When Ba2Rh2Sb (#15) is calculated with r2SCAN+rVV10, the elastic constant (C44) is 21.8 GPa, the elastic constant (C55) is 26.7 GPa, the elastic constant (C66) is 20.7 GPa, the elastic constant (C15) is -0.6 GPa, the elastic constant (C25) is 3.1 GPa and the elastic constant (C35) is -6.0 GPa.
When Mg2Pd8Sb (Immm) is calculated with r2SCAN, the mean Bader charge (Mg) is 1.60 e, the mean Bader charge (Pd) is -0.49 e and the mean Bader charge (Sb) is 0.74 e.
When Pt2Ga3 (#164) is calculated with r2SCAN, the interband ε2 (3 eV) is 16 and the interband ε2 (5 eV) is 7.6.
When Tl3PaSb3S8 (#166) is calculated with r2SCAN+rVV10, the nearest neighbours (Pa–S) is 2.73 Å, the nearest neighbours (Sb–S) is 2.75 Å and the nearest neighbours (Tl–S) is 3.17 Å.
When Cs2HgSiF6 (#225) is calculated with r2SCAN, the nearest neighbours (Si–F) is 1.70 Å, the nearest neighbours (Hg–F) is 2.98 Å and the nearest neighbours (Cs–F) is 3.37 Å.
We ran HSE06 on K2Np(PO4)2 (#147) and found that its calculated band gap is 4.05 eV.
When Dy3Pt2Ga9 (Immm) is calculated with r2SCAN, the states at Fermi level with spin-orbit coupling is 0.28 per eV per atom.
When La5AgBi3 (P63/mcm) is calculated with r2SCAN+rVV10, the resistivity times mean free path along worst axis is 47.6 ×10⁻¹⁶ Ω m² and the spin polarisation of current is 18 %.
We ran r2SCAN on Zr3NbN (Pm-3m) and found that its formation energy is -0.75 eV/atom.
When Ho2Au2Sn (#136) is calculated with r2SCAN, the elastic constant (C11) is 137 GPa, the elastic constant (C12) is 82.5 GPa, the elastic constant (C13) is 65.8 GPa, the elastic constant (C33) is 116 GPa, the elastic constant (C44) is 49.4 GPa and the elastic constant (C66) is 45.8 GPa.
When NiCr5S8 (#2) is calculated with r2SCAN, the mean Bader charge (Ni) is 0.79 e, the mean Bader charge (Cr) is 1.37 e and the mean Bader charge (S) is -0.96 e.
When UOF4 (R3m) is calculated with r2SCAN, the electrons per atom (filled shells, U 6d) is 1.4, the band centre from the valence band top (filled shells, U 6d) is -3.08 eV, the electrons per atom (filled shells, U 5f) is 2.4, the band centre from the valence band top (filled shells, U 5f) is -1.62 eV, the electrons per atom (filled shells, O 2p) is 4.1 and the band centre from the valence band top (filled shells, O 2p) is -1.24 eV.
When Na2Bi2US6 (#12) is calculated with r2SCAN+rVV10, the hole mass (at 3° from a) is 4.5 m_e and the hole mass (at 3° from the normal to the ab plane) is 15 m_e.
We ran r2SCAN on LuRh (#221) and found that its states at the Fermi level is 0.32 per eV per atom.
We ran r2SCAN+U on AgNi2IrO6 (R3) and found that its site moments (Ag) is 0.05 μB and its site moments (Ir) is -0.68 μB.
We ran r2SCAN on CrNi8Ir2 (C2/m) and found that its states at the Fermi level per eV per atom of its element (Cr 3d) is 0.87, its states at the Fermi level per eV per atom of its element (Ni 3d) is 1.10 and its states at the Fermi level per eV per atom of its element (Ir 5d) is 0.81.
When K2MgZn2Se4 (C2/m) is calculated with r2SCAN+rVV10, the shear modulus is 19.6 GPa, the Young's modulus is 49.3 GPa, the Poisson ratio is 0.26, the density is 4.12 g/cm³, the hydrostatic bulk modulus is 33.5 GPa and the universal anisotropy index is 0.44.
We ran r2SCAN on LaSc5Zn4 (P4/mmm) and found that its unscreened plasma energy of free electrons is 3.57 eV, its least unscreened plasma energy over polarisations is 2.07 eV, its lowest plasmon is 12.70 eV, its plasmonic quality −ε1/ε2 at 633 nm is 0.15, its sunlight absorbed by an opaque piece is 43 % and its daylight through a 10 nm film is 27 %.
We ran r2SCAN+rVV10 on AgInSeS (Cc) and found that its hole mass (at 24° from the normal to the ab plane) is 0.35 m_e, its hole mass (at 24° from a) is 0.99 m_e and its hole mass (along b) is 1.0 m_e.
When Sc9Sn3N2 (P-3m1) is calculated with r2SCAN, the states at Fermi level with spin-orbit coupling is 0.63 per eV per atom.
We ran r2SCAN on CaIr2GaAs (#129) and found that its mean Bader charge (Ca) is 1.43 e, its mean Bader charge (Ir) is -0.96 e, its mean Bader charge (Ga) is 0.52 e and its mean Bader charge (As) is -0.03 e.
We ran r2SCAN shifted to the HSE06 gap on Ac2H2SeS (#164) and found that its onset of direct absorption at 1 per μm is 3.78 eV, its calculated onset above band gap is 0.51 eV, its onset of direct absorption at 10 per μm is 4.15 eV, its direct absorption at 589 nm is 0.00 per μm and its efficiency of an ideal solar cell 0.5 μm thick by direct absorption is 0.5 %.
When Tl2NiSnO6 (#5) is calculated with r2SCAN+U, the electron mass (at 4° from the normal to the bc plane) is 0.22 m_e and the electron mass (across that direction) is 0.19 m_e.
When HfTeS (#156) is calculated with r2SCAN+rVV10, the band centre from the Fermi level (filled shells, S 3p) is -4.30 eV.